pristine (0001) face of the α polymorph of Al2O3, ordered monolayer of the alcohol C10H5F17O (R-OH → RO* + H*, R = 1H,1H,2H,2H-perfluorodecyl, H* on a surface anion), 3.41 × 10¹⁴ molecules/cm², 2 per cell by rev-vdW-DF2 (remark: this kind of calculation missed its lab check; such tilts were far too large) => mean θ_tilt (tail axis to surface normal) 38 degrees
H-passivated Si(111) surface with one H per top-layer Si, ordered monolayer of the alkyne C8H6 (Si-H* + R-C≡CH → Si-CH=CHR*, R = phenyl), 5.21 × 10¹⁴ molecules/cm², 2 per cell by rev-vdW-DF2 (remark: this kind of calculation missed its lab check; such tilts were far too large) => mean θ_tilt (tail axis to surface normal) 12 degrees